[TASK] Si monovacancy in the vicinity of the Si0.75Ge0.25(110)/SiO2 interface with Si0.75Ge0.25 biaxially strained to the Si lattice parameter, 4.7 Å into the Si0.75Ge0.25 from interface 1, at a site bonded to 1 Ge + 3 Si (remark: one site in one model; shallow levels aren't counted): lowest-energy charge state with the Fermi level at the Si0.75Ge0.25 valence band edge = 0.00 e, stable charge state at the CBM of Si0.75Ge0.25 = -2 e